Ru5 Ta4 Zn1 (P4/mmm) was studied in DFT (r2SCAN), where its mean imaginary dielectric constant ε₂ due to interband transitions at wavelengths of 800 to 2500 nm equals 32. Within DFT (r2SCAN), SrAgGa2Sn (Imm2) is found to have a mean imaginary dielectric constant ε₂ due to interband transitions at wavelengths of 800 to 2500 nm of 27. Ni9 Ti2 Zr1 (R-3m) was studied in DFT (r2SCAN), where its mean imaginary dielectric constant ε₂ due to interband transitions at wavelengths of 800 to 2500 nm equals 38. Within DFT (r2SCAN), Al3 Au9 Sr1 (C2/m) is found to have a mean imaginary dielectric constant ε₂ due to interband transitions at wavelengths of 800 to 2500 nm of 58. Within DFT (r2SCAN), Ag6 Au5 Pt1 (C2/m) is found to have a mean imaginary dielectric constant ε₂ due to interband transitions at wavelengths of 800 to 2500 nm of 21. Ba1 In2 Rh2 (I4/mmm) was studied in DFT (r2SCAN), where its mean imaginary dielectric constant ε₂ due to interband transitions at wavelengths of 800 to 2500 nm equals 44. Rh4 Zn1 Zr3 (R-3m) was studied in DFT (r2SCAN), where its mean imaginary dielectric constant ε₂ due to interband transitions at wavelengths of 800 to 2500 nm equals 22. Within DFT (r2SCAN), O6 Pd1 Rh2 Zn1 (Cmmm) is found to have a mean imaginary dielectric constant ε₂ due to interband transitions at wavelengths of 800 to 2500 nm of 9.6. Within r²SCAN+rVV10, As1 Te2 (Pnma) is found to have a mean imaginary dielectric constant ε₂ due to interband transitions at wavelengths of 800 to 2500 nm of 24. Nb1 Sn1 Te2 (P-6m2) was studied in r²SCAN+rVV10, where its mean imaginary dielectric constant ε₂ due to interband transitions at wavelengths of 800 to 2500 nm equals 15. P1 Te1 Ti2 (R3m) was studied in DFT (r2SCAN), where its mean imaginary dielectric constant ε₂ due to interband transitions at wavelengths of 800 to 2500 nm equals 28. Ho1 Ir1 Si3 (I4mm) was studied in DFT (r2SCAN), where its mean imaginary dielectric constant ε₂ due to interband transitions at wavelengths of 800 to 2500 nm equals 27.